| crystal | space group | case | method | remark | result |
|---|---|---|---|---|---|
| amorphous Al2O3 with 7.2 OH per nm² | - | reaction MoCl5 → MoCl4* + Cl* at a full inhibitor layer of benzenethiol (bound by PhSH + OH* → C6H5S* + H2O; 2.7 per nm²), less one molecule per cell,, 1.11 nm² cell | rev-vdW-DF2//r2SCAN+rVV10 | not checked against measurements; one patch of a glass that a learned potential made; the slab has a lower form | apparent barrier (transition state vs. separated reactants) -0.67 eV; activation barrier from the adsorbed state 0.88 eV; ΔETS, inhibited minus uninhibited surface, each at its best site 0.74 eV; reaction energy before product desorption, relative to the separated reactants -0.97 eV |
| wurtzite aluminum nitride | - | Si_N defect, 1E20 defects/cc, defect charge -1, free-carrier scattering off | r2SCAN + T-matrix and Boltzmann transport | this method missed its lab check on dopants that give free carriers; the defect's scattering is probably a little low; the change in the bonds probably reaches beyond the atoms calculated | average phonon-defect relaxation rate 1/τ at 2 THz, force-constant change only 0.84 ns⁻¹; average phonon-defect relaxation rate 1/τ at 3 THz, force-constant change only 5.5 ns⁻¹; average phonon-defect relaxation rate 1/τ at 4 THz, force-constant change only 27 ns⁻¹; average phonon-defect relaxation rate 1/τ at 6 THz, force-constant change only 210 ns⁻¹; average phonon-defect relaxation rate 1/τ at 8 THz, force-constant change only 150 ns⁻¹; average phonon-defect relaxation rate 1/τ at 12 THz, force-constant change only 130 ns⁻¹ |
| gaseous Si(OEt)4 | - | name: tetraethoxysilane (TEOS) | ωB97X-D3(BJ) | - | zero point energy (ZPE) 7.852 eV |
| Pt | Fm-3m | free-standing 0.9 nm thick (111) film, 4 atomic layers, 300 K, current along [10-1] | PBEsol + non-self-consistent spin-orbit coupling | not checked against measurements | width-normalized ballistic conductance 19.8 G₀/nm; specific ballistic conductance Gb/A 1.70 ×10¹⁵ S/m²; per-area ballistic conductance ratio (G/A)/(G/A)_bulk 0.962; bulk-normalized conductivity (CRTA, same τ as bulk) 0.837 |
| Ta at the coincidence interface of Ru(0001) with bcc Ta(110) | - | 0.76 nm² of interface per solute atom, supercell with 6:5 surface cells, rotation angle 19.5°, in-plane strains in Ta of 0.2% and -1.8% | DFT-PBEsol | not checked against measurements; an idealized interface, with no sites tried inside the Ta | segregation energy at the most stable site, relative to a substitutional site in bulk Ru (negative = favorable segregation) -0.18 eV |
| gaseous GaF3 | - | name: gallium trifluoride | ωB97M-V without VV10//ωB97X-D3(BJ) | not checked against measurements | static electronic polarizability (αxx + αyy + αzz)/3 3.65 Å3 |
| a-In-Zn-O (cation ratio In:Zn = 1:2) | - | Zn atom (bonded to 4 O; 2.05 Å from the defect) at an O vacancy holding one H (charge -1; as H on metal; the missing O was bonded to 2 In and 2 Zn; nearest metals Zn at 1.9 Å, Zn at 2.0 Å, In at 2.2 Å, In at 2.4 Å and Zn at 3.3 Å) | HSE06 on r2SCAN geometries | such values missed their lab check; a learned potential made the glass; it may ionize in a larger cell; metals trap two of the electrons, and in HSE06 such forms are almost never as stable as charge +1 | ⁶⁷Zn quadrupolar coupling constant C_Q -28.4 MHz |
| rutile-type TiO2 with 4 Sc and 4 Sb substituted on the Ti sublattice per 8-formula-unit cell | - | lowest arrangement found, stress-free, space group Cmmm, the ideal rutile cell's axes a ≤ b | DFT-PBEsol | the same calculation in r2SCAN+rVV10 missed its lab check; undoped rutile TiO2 comes out much too soft | frequency of the soft mode polarized along a 240 cm^-1; soft phonon frequency for polarization along b 240 cm^-1; soft-mode frequency along the c axis 378 cm^-1; relative contribution of the soft mode to the lattice dielectric constant along a 0.43; soft-mode fraction of the ionic dielectric constant along b 0.43; soft-mode share of the c-axis lattice permittivity 0.94 |
| regular Hf-O bond near the interface of orthorhombic Hf0.5Zr0.5O2(100) on amorphous SiO2 | - | 0.2 Å into the orthorhombic Hf0.5Zr0.5O2 from interface 1, total charge 0, reaction: among the atoms of Hf-O + H2O, a step that breaks Hf-O, O-Si and O-H and forms O-H | RPBE | one path at one site in one model; a more direct path may be much lower; not checked against measurements | Ea (forward) 0.94 eV; reverse energy barrier 0.82 eV |
| CH2CCHCCH adsorbed on Al-terminated RuAl(100) | - | - | r2SCAN+rVV10//rev-vdW-DF2 | the same calculation in rev-vdW-DF2 missed its lab check | binding energy to the surface (negative if bound) -3.26 eV; formation energy (reference species: CH4(g), H2(g)) 7.08 eV |
| Si(100)-(2×1), with one F on each dimer atom | - | etch step (*Ge)2(*SiF)SiF + HF(g) → (*Ge)(*SiF)SiF2 + *GeH (HF breaking the Si-Ge back bond; Ge in place of two of the site's Si neighbours), 1.18 nm² cell | r2SCAN+rVV10 | its k-points omit Γ, so the gap may be too wide | calculated initial thin-slab band gap including surface states 1.43 eV; calculated Eg of the thin slab at the TS, surface states included 1.30 eV; calculated Eg of the thin slab with adsorbed products, surface states included 1.53 eV |
| gas-phase dissociation Ta(NtBu)(NH2) → Ta(NH2) + NtBu | - | - | PBE0-D3(BJ)//ωB97X-D3(BJ) | not checked against measurements | bond cleavage energy at 0 K 5.80 eV |
| trisilylamine adsorbed on bare anatase TiO2(101) | - | coverage 0.86 per nm², reacted: split into Si3NH8 (on O) and H (on O), 1 Si-H bond opened | RPBE-D3//r2SCAN+rVV10 | not checked against measurements; electrons probably enter the slab's conduction band, so it's sensitive to the cell and method; other products may be lower | reactive adsorption energy E_ads vs. gas-phase adsorbate (more negative = stronger binding) -1.32 eV |
| β-silicon nitride | P63/m | C_N–V_N pair, most stable configuration of each charge state | DFT-HSE06 | not checked against measurements | (+2/0) charge transition level above the VBM at -1.5% hydrostatic volume change 0.993 eV; (+2/0) charge transition level above the VBM at +1.5% hydrostatic volume change 1.197 eV; defect level E(+2/0) − Ev, (001) biaxial strain of -2% 0.754 eV; defect level E(+2/0) − Ev, (001) biaxial strain of +2% 1.450 eV; (+2/0) charge transition level above the VBM at -1% strain under uniaxial stress along [100], most favorable defect orientation 1.061 eV; (+2/0) charge transition level above the VBM at +1% strain under uniaxial stress along [100], most favorable defect orientation 1.178 eV |
| gas-phase ion-pair formation e⁻ + ZrCp(NH2) → Zr(NH2)⁺ + Cp⁻ + e⁻ | - | - | B2GP-PLYP-D3(BJ)//ωB97X-D3(BJ) | not checked against measurements | thermochemical threshold Eth(0 K) 8.86 eV |
| amorphous In-Ga-Zn oxide (In:Ga:Zn = 1:3:2) | - | Zn atom (bonded to 3 O and 1 H; to 4 O without the defect; 1.93 Å from the defect) at an O vacancy holding two H (charge +2; as one H on metal and a hydroxyl; the missing O was bonded to 1 In, 1 Ga and 2 Zn; nearest metals Ga at 1.7 Å, Zn at 2.1 Å, Zn at 2.3 Å, In at 2.8 Å and Ga at 3.5 Å) | DFT-r2SCAN | such values missed their lab check; a learned potential made the glass | ⁶⁷Zn quadrupolar coupling constant C_Q 40.5 MHz; ηQ 0.40 |
| aqueous cleavage of the In-O bond of In(OH)2(H2O)-OGa(OH)2(H2O) (a cluster model of an oxide of In, Ga, Zn or Sn, such as IGZO or ITO) by oxalic acid | - | 3 added explicit waters, c(etchant) = 1 mol/L, via initial addition of the new group to the metal | ωB97M-V/C-PCM//B3LYP-D4 | this method missed its lab check; includes the metal's uptake of water; the metal may hold too few waters; forms with a further bridge, which can be much lower, were left out | ΔG(separated reactants → reactant complex) at 25 °C 28.8 kJ mol⁻¹; Gibbs energy of activation Δ‡G for TS1 measured from the isolated reactants (formation of the In-O bond, 25 °C) 44.7 kJ mol⁻¹; ΔG(INT1) at 25 °C relative to separated reactants (scissile bond intact, incoming non-water ligand coordinated to the metal) -35.7 kJ mol⁻¹; Gibbs energy of the 2nd intermediate with respect to the infinitely separated reactants at 25 °C (bond retained, new group other than water coordinated to the metal) -112.8 kJ mol⁻¹; Gibbs free energy of TS3 (In-O bond cleavage) relative to the separated reactants at 25 °C -32.7 kJ mol⁻¹; Gibbs free energy of the product complex relative to the separated reactants at 25 °C -59.7 kJ mol⁻¹ |
| Ti2Cu | I4/mmm | r2SCAN-relaxed structure | LAK | - | a-axis ρ₀λ figure of merit in the constant-mean-free-path approximation 15.5 ×10⁻¹⁶ Ω m²; (ρ₀λ)_c, constant mean free path 27.8 ×10⁻¹⁶ Ω m²; ratio λ/⟨σ⟩ of mean free path to direction-averaged conductivity (constant λ) 18.2 ×10⁻¹⁶ Ω m² |
| B2 YAg | - | r2SCAN-relaxed structure | PBEsol + Boltzmann transport with a constant mean free path | the same calculation in r2SCAN missed its lab check | weak-field ordinary Hall coefficient at 295 K 1.44 ×10⁻¹⁰ m³/C |
| pair of neutral Sn and Ta atoms in vacuum | - | lowest state found, referenced to the free atoms | scalar-relativistic MP2 | not checked against measurements; lacks spin-orbit coupling, which matters here; less sure, as one determinant describes the pair poorly | interaction energy at a separation of 1.6 Å 21.16 eV |
| InGaZnO4 (IGZO) | P2/m | Se_O defect, Ga and Zn ordered in rows, charge +4, on the O site with 1 Ga at 1.94 Å and 3 In at 2.21 to 2.23 Å, atom: In with 5 O at 2.05 to 2.30 Å, 1 Se at 2.52 Å, 1 Zn at 2.97 Å and 1 Ga at 3.00 Å, 2.5 Å from the defect | r2SCAN ΔSCF | such values missed their lab check, which had only other elements | In 3d core-level shift relative to the same site in the perfect crystal 1.40 eV; In 3d core-level binding energy shift relative to the average over In sites in the perfect crystal 1.38 eV; initial-state contribution to the In 3d core-level shift relative to the same site in the perfect crystal 1.63 eV; screening contribution to the In 3d binding-energy shift with respect to the corresponding site in the pristine crystal -0.23 eV |
| the reaction PH* → H* + P* on Al/Ni-terminated NiAl(110) | - | - | harmonic transition-state theory on optB88-vdW//rev-vdW-DF2 | the same calculation in rev-vdW-DF2 missed its lab check on barriers | log10(kf/s⁻¹) at 200 °C 10.4; log10(kf/s⁻¹) at 300 °C 11.0; log10(kf/s⁻¹) at 400 °C 11.4; log10(k_rev/s⁻¹) at 300 °C, per site at unit coverages 9.4 |
| amorphous SiO2 with 4.1 OH per nm² | - | reaction O-H* + MoF6 → O-MoF5* + HF at a full inhibitor layer of (dimethylamino)trimethylsilane (bound by SiMe3(NMe2) + H* → SiC3H9* + C2H7N; 2.8 per nm²), less one molecule per cell,, 1.45 nm² cell, gas at 10 Pa | transition-state theory on r2SCAN+rVV10 | not checked against measurements; one patch of a glass that a learned potential made; the slab has a lower form; with estimated vibrations | lg(r_net / s⁻¹) per site, competing pathways excluded, T = 250 °C -5.2; lg(r_net / s⁻¹) per site, competing pathways excluded, T = 400 °C -4.1; lg(r_net / s⁻¹) per site, competing pathways excluded, T = 550 °C -3.4 |
| Sc/W co-doped tetragonal Hf0.5Zr0.5O2 (P42/nmc) with 6.25% Sc and 3.12% W on the cation sites | - | 0 GPa, Zr15Hf14Sc2WO64 quasirandom supercell, single configuration | DFT-HSE06 | not checked against measurements | calculated energy gap (counting any defect levels) 4.44 eV |